DFT results

| formula | symmetry | case | functional | remark | result |
|---|---|---|---|---|---|
| gamma-CuMoO4 | P-1 | N substituting for O (site 6 of 12), 1 in 24 | PBEsol | - | calculated energy of the lowest unoccupied state relative to the highest occupied state 0.000 eV |
| chalcopyrite CuGaSe2 | - | vanadium replacing Cu, 1/10 substitution | PBEsol | - | calculated energy of the lowest unoccupied state relative to the highest occupied state 0.000 eV |
| Ba2TiSnO6 | Amm2 | neutral Cu in an interstitial position (Cu_i), 30-atom simulation cell | HSE06 | - | calculated energy of the lowest unoccupied state relative to the highest occupied state 0.000 eV |
| Li2SnF6 | P42/mnm | neutral F vacancy (site 1 of 2), 36-atom cell | DD-RSH-CAM | - | calculated energy of the lowest unoccupied state relative to the highest occupied state 4.991 eV; net spin magnetisation per cell 1 μ_B; maximum spin magnetic moment on a single atom 0.466 μ_B |
| Ti3Ni4Ge2Si2 | C2/m | neutral H interstitial, 33-atom cell | HSE06 | - | calculated energy of the lowest unoccupied state relative to the highest occupied state 0.000 eV |
| In2Ga4AlAs7 | R3m | neutral Al-on-Ga antisite defect (AlGa) (site 1 of 4), 56-atom simulation cell | PBEsol | - | calculated energy of the lowest unoccupied state relative to the highest occupied state 0.000 eV |
| In2SnTe | I-42d | - | HSE06 | - | calculated energy of the lowest unoccupied state relative to the highest occupied state 0.117 eV |
| chalcopyrite CuBSe2 | I-42d | I replacing Se (ISe), 1/16 substitution | PBEsol | - | calculated energy of the lowest unoccupied state relative to the highest occupied state 0.198 eV |
| Ga19Pb2N9P12 | P1 | near pair | HSE06 | - | calculated energy of the lowest unoccupied state relative to the highest occupied state 0.058 eV |
| Pb4SnSe5 | R-3m | - | LDA | - | calculated energy of the lowest unoccupied state relative to the highest occupied state 0.147 eV |
| TiRhCuSn | F-43m | - | r²SCAN | - | calculated energy of the lowest unoccupied state relative to the highest occupied state 0.032 eV |
| BaSr3S4 | P4/mmm | neutral Sr monovacancy (VSr) (site 1 of 2), 32-atom simulation cell | RS-DDH | - | calculated energy of the lowest unoccupied state relative to the highest occupied state 0.000 eV; net spin magnetisation per cell 2 μ_B; maximum spin magnetic moment on a single atom 0.292 μ_B |
| ε-InSe | P-6m2 | Ta replacing Se (TaSe) (site 2 of 2), 1/16 substitution | r²SCAN+rVV10 | doubtful: the moment doesn't fit the electron count, so bands are partly filled on this k-mesh | calculated energy of the lowest unoccupied state relative to the highest occupied state 0.000 eV |
| InAl2Sb3 | Pm | neutral Sb-on-In antisite defect (SbIn) (site 2 of 2), 48-atom simulation cell | evGW0@r²SCAN | - | calculated energy of the lowest unoccupied state relative to the highest occupied state 0.590 eV |
| InGaSSe | R3m | Co substituting for In (next to 1 Ga and 3 S), 25% Co | r²SCAN+D3(BJ) | doubtful: the moment doesn't fit the electron count, so bands are partly filled on this k-mesh | calculated energy of the lowest unoccupied state relative to the highest occupied state 0.000 eV |
| FrPbCO3F | P-6m2 | neutral Fr monovacancy (VFr), 28-atom simulation cell | HSE06 | - | calculated energy of the lowest unoccupied state relative to the highest occupied state 0.000 eV; net spin magnetisation per cell 1 μ_B; maximum spin magnetic moment on a single atom 0.093 μ_B |
| LiVSe2 | R3m | Sn replacing vanadium (Sn_V), 1/7 substitution | LDA | doubtful: the moment doesn't fit the electron count, so bands are partly filled on this k-mesh | calculated energy of the lowest unoccupied state relative to the highest occupied state 0.000 eV |
| SrTi2Nb2O6 | Cmmm | - | HSE06 | - | calculated energy of the lowest unoccupied state relative to the highest occupied state 0.154 eV |
| BaIn2Te4 | Cccm | P replacing Te (PTe) (site 1 of 2), 1/16 substitution | r²SCAN | - | calculated energy of the lowest unoccupied state relative to the highest occupied state 0.465 eV |
| InN | F-43m | Ni substituting for In, 12.5% Ni | PBEsol | doubtful: the moment doesn't fit the electron count, so bands are partly filled on this k-mesh | calculated energy of the lowest unoccupied state relative to the highest occupied state 0.000 eV |
| In3PAsSb | Pm | neutral P-on-As antisite defect (PAs) (site 2 of 2), 24-atom simulation cell | HSE06 | - | calculated energy of the lowest unoccupied state relative to the highest occupied state 0.143 eV |
| AlIn3As4 | P-43m | Te replacing As (TeAs), 1/16 substitution | LDA | - | calculated energy of the lowest unoccupied state relative to the highest occupied state 0.000 eV |
| cubic antiperovskite Ca3GeO | Pm-3m | C replacing O (CO), 1/8 substitution | PBEsol | doubtful: the moment doesn't fit the electron count, so bands are partly filled on this k-mesh | calculated energy of the lowest unoccupied state relative to the highest occupied state 0.000 eV |
| Sc7CoBr12 | R-3 | Se replacing Br (SeBr) (site 1 of 2), 8.33% Se doping | HSE12 | - | calculated energy of the lowest unoccupied state relative to the highest occupied state 0.945 eV; net spin magnetisation per cell 1 μ_B; maximum spin magnetic moment on a single atom 1.358 μ_B |